Computed values

compound & symmetry & functional & volume [Å³ per atom] \\
\hline
In$_{28}$Ga$_3$BO$_{48}$ & P$\bar{1}$, no. 2 & r2SCAN & 12.8 \\